DFT results

ScTi2P (Cmcm, orthorhombic) was studied in r²SCAN, where its magnetic moment on the scandium atom equals 0.14 Bohr magnetons and its magnetic moment on the titanium atom equals 0.42 Bohr magnetons.
Within r²SCAN, Cs2Zn3RhF12 (R-3m) is found to have a magnetic moment on the rhodium atom of 0.51 Bohr magnetons.
Ti3Zn3C (Fd-3m, cubic) was studied in r²SCAN, where its magnetic moment on the titanium atom equals 0.20 Bohr magnetons and its magnetic moment on the carbon atom equals -0.04 Bohr magnetons.
Cr5SnSe8 (Cm) was studied in r²SCAN, where its magnetic moment on the tin atom equals 0.08 Bohr magnetons.
NaInTaCl6 (P-31c) was studied in r²SCAN+rVV10, where its magnetic moment on the tantalum atom equals 0.55 Bohr magnetons.
Fe3Rh2 (I4/mmm, tetragonal) was studied in r²SCAN, where its magnetic moment on the rhodium atom equals 1.07 Bohr magnetons.
Sc5Ni2Sn (I4/mcm) was studied in r²SCAN, where its magnetic moment on the nickel atom equals -0.05 Bohr magnetons.
Within r²SCAN+rVV10, Tl2InNpI6 (R3, rhombohedral) is found to have a magnetic moment on the neptunium atom of 3.85 Bohr magnetons.